We ran transition-state theory on ωB97M-V//r2SCAN+rVV10 on the ligand transfer F* + In(CH3)3 → CH3* + InF(CH3)2, which hands CH3 to a top Si atom (originally bonded to 3 O and 1 F) on non-crystalline SiO2 with 4.1 F atoms per square nanometre (lateral cell area of 1.45 nm²) (remark: r2SCAN+rVV10 missed its lab check on barriers; one patch of a glass that a learned potential made; the surface is metastable, as it has a lower form) and found that its log10(rate/s⁻¹) per free site, from the gas at 1 Torr and 150 °C is -9.3, its log10(rate/s⁻¹) per free site, from the gas at 1 Torr and 250 °C is -7.6, its log10(rate/s⁻¹) per free site, from the gas at 1 Torr and 350 °C is -6.4, its log10 of the rate constant (s⁻¹) from the adsorbed state at 150 °C is -5.2, its log10 of the rate constant (s⁻¹) from the adsorbed state at 250 °C is -2.1 and its log10 of the rate constant (s⁻¹) from the adsorbed state at 350 °C is 0.0.